First-principles data

formula	symmetry	theory	result
ScPtCoCu	Pmmm	PBEsol	heat of formation -0.5 eV/atom
tetragonal LaLu₅Ru₄Ni₂	I4/mmm	r2SCAN+rVV10	atomic volume 18 Å^3/atom